Calculated properties

formula; space group; system; method; remark; result
GaF3(01-12) (6-fold coordinated site); -; reaction Ga(C2H5)2* + F* → Ga vacancy + GaF(C2H5)2(g) at a top Ga atom (originally bonded to 6 F), 2.01 nm² slab cell; rev-vdW-DF2//r²SCAN+rVV10; "not checked against measurements; a state may be metastable"; desorption energy of the volatile etch product 2.42 eV
glassy GeS2; -; reaction Ge-S + HBr → Ge-Br + H-S of one molecule with one Ge-S bond, attack on the Ge of an GeS2 unit at one 2.35 Å bond chosen for a low saddle point, leaving S shared by 2 Ge with a bridging angle of 83°; r²SCAN+rVV10; "barely checked against measurements; a learned potential made the glass; probably about 0.2 eV too low, to judge by coupled cluster on molecules; next to no barrier is left with zero-point energy"; E_a (from the molecule's lowest state next to the bond) 0.03 eV
amorphous gallium-zinc oxide (1:1 Ga:Zn); -; "Ga atom (neighbours O at 1.81, 1.83 and 1.88 Å; H at 1.60 Å; nearest metal Zn at 2.89 Å; 1.53 Å from the defect) at an O vacancy holding two H (charge +2; as one H on metal and a hydroxyl; the missing O was bonded to 2 Ga and 1 Zn; nearest metals Ga at 1.5 Å, Zn at 2.4 Å, Ga at 2.5 Å, Zn at 3.1 Å and Zn at 3.3 Å)"; r²SCAN ΔSCF; "not checked against measurements; a learned potential made the glass; without the cell's charged background, about 0.2 eV higher per unit of positive charge"; Ga 2p XPS binding energy shift vs. the mean over Ga atoms in the defect-free film 0.31 eV
gaseous Pd(NH2)(hfac)⁺; -; doublet, cation of: amido(hexafluoroacetylacetonato)palladium; ωB97X-D3(BJ); -; "q_Hirshfeld(Pd) 0.84 e; Hirshfeld fragment charge of the amide (NH2) ligand 0.22 e; hfac ligand Hirshfeld charge -0.06 e; spin population (Hirshfeld) of the palladium atom 0.16; Hirshfeld N_α − N_β for the amido ligand 0.83; stockholder spin population of the hfac ligand 0.01"
amorphous gallium-zinc oxide (5:1 Ga:Zn); -; "Ga atom (bonded to 4 O; 3.17 Å from the defect) at an O vacancy holding two H (charge +2; as one H on metal and a hydroxyl; the missing O was bonded to 3 Ga; nearest metals Ga at 1.9 Å, Ga at 2.0 Å, Ga at 2.1 Å, Zn at 3.0 Å and Ga at 3.1 Å)"; HSE06 on r²SCAN geometries; "such values missed their lab check; a learned potential made the glass"; gallium-71 quadrupolar coupling C_Q -8.3 MHz
hydroxylated α-Al2O3(0001), with 15.3 bridging OH per nm²; -; "reaction O-H* + O-Al(iBu)2* → (O)2Al(iBu)* + isobutane (later ligand exchange; following O-H* + Al(iBu)3 → O-Al(iBu)2* + isobutane; the grafted Al is bonded to one O and one OH of the surface), 1.37 nm² cell"; RPBE//r²SCAN+rVV10; not checked against measurements; "ΔE_rxn (to separated products) -0.78 eV; reaction energy to the separated products, at the best site found -2.33 eV; ΔE to the adsorbed products (before desorption) -0.61 eV; ΔE for desorption of the volatile product -0.18 eV"
CH_ad → C_ad + H_ad on the (100) surface of Ir; -; -; RPBE//rev-vdW-DF2; not checked against measurements; reaction energy at infinite separation of the adsorbed species 0.14 eV
amorphous Ga-Zn oxide (Ga:Zn = 2:1); -; "Zn atom (bonded to 4 O; 2.65 Å from the defect) at interstitial H (charge -1; as H on metal; nearest metals Ga at 1.7 Å, Ga at 1.8 Å, Zn at 2.7 Å, Zn at 3.0 Å and Ga at 3.1 Å)"; DFT (r2SCAN); "such values missed their lab check; a learned potential made the glass; usually not the lowest form at this charge"; "nuclear quadrupole coupling constant C_Q of ⁶⁷Zn 23.4 MHz; asymmetry parameter of the nuclear quadrupole interaction 0.21"
gaseous MnCp(CO)(PH3)⁻; -; doublet, anion of: carbonyl(cyclopentadienyl)(phosphine)manganese; B2GP-PLYP-D3(BJ)//ωB97X-D3(BJ); "the quartet is spin-contaminated, so the true gap may differ much; spin-contaminated"; ΔE_el(doublet → quartet) 0.97 eV
GaP(110) surface without adsorbates; -; neutral Al atom on Ga's site, in-plane supercell area 1.25 nm²; RPBE//r²SCAN+rVV10; r2SCAN+rVV10 missed its lab check; "E(top layer) − E(layer 6) 0.26 eV; total-energy difference E_2nd layer − E_6th layer -0.03 eV; ΔE_seg from layer 6 to layer 3, negative when the atom prefers layer 3 0.00 eV; segregation energy from layer 6 to layer 4, negative if favorable 0.00 eV"
AlN(10-10) slab with each top Al terminated by a single NH2 and each top N by a single H; -; "surface N atom (bonded to 2 H and Al, and to W of the adsorbate; donating an H bond to N; 0.2 Å above the adsorbate-free surface's top heavy atom) beside reacted WF6 (split into F5H2NW (with NH2 from the slab, on N) and F (on Al)), adsorption density 1.08 nm⁻²"; HSE06 ΔSCF on r²SCAN+rVV10 geometries; "its lab check passed, but had no case like this; other products may be lower"; "N 1s BE (vs. E_vac of the adsorbate-free surface, one-point calibration to experiment) 402.67 eV; N 1s binding energy shift relative to the substrate peak 1.73 eV"
cadmium-doped BP (F-43m) with a dopant concentration of 6.7×10²⁰ atoms/cm³ (1.56% of the boron replaced); -; neutral dopants arranged periodically, fixed undoped r2SCAN cell, without spin-orbit interaction; HSE06 on r²SCAN geometries; "not checked against measurements; its carriers are neither clearly free nor bound"; "change in CBM energy due to doping, with the host atom cores as reference 0.033 eV; spectral weight P_Km(k) of the conduction band edge state 96 %; Cd contribution to the conduction band minimum 1.1 %"
cubic Cu; Fm-3m; Al-W pair (Al on Cu's site and W on Cu's site), supercell of 108 sites, pair distance 3.55 Å, ideal sites 3.57 Å apart, 4 shared host neighbours; DFT (r2SCAN); -; "minimum W-Cu distance 2.57 angstrom; distance of the tungsten atom from its nominal lattice position 0.01 angstrom"
excess hydrogen atom in a-Ta75Si25; -; average over structural realizations; r²SCAN on a learned potential's geometries; a learned potential made the glass; mean jump distance along the easiest infinite diffusion path 1.2 angstrom
gaseous Ni(OAc)2; -; name: bis(acetato)nickel; binary-encounter-Bethe (BEB) theory on Hartree-Fock orbitals with an ωB97M-V threshold; "not checked against measurements; a ground state's spin is unsure"; "electron-impact ionisation rate coefficient for Maxwellian electrons at kT = 2 eV 1.1e-16 m³/s; electron-impact ionisation rate coefficient for Maxwellian electrons at kT = 3 eV 1.3e-15 m³/s; electron-impact ionisation rate coefficient for Maxwellian electrons at kT = 5 eV 1.2e-14 m³/s"
amorphous In-Ga-Zn-O (In:Ga:Zn = 3:2:1); -; "O atom (bonded to 2 In and 2 Ga; 2.93 Å from the defect) at interstitial H (charge -1; as H on metal; nearest metals Ga at 1.5 Å, In at 2.3 Å, Ga at 3.4 Å, Ga at 3.7 Å and Zn at 3.8 Å)"; LAK on r²SCAN geometries; "such values missed their lab check; a learned potential made the glass; usually not the lowest form at this charge; includes a lasting rearrangement of the glass"; nuclear quadrupole coupling constant C_Q of ¹⁷O 2.87 MHz